DFT results

optB88-vdW gives HgCdAsCl (space group P3m1, No. 156) (remark: without LO-TO splitting) a maximum zone-center phonon frequency (no LO-TO splitting) of 188 cm^-1.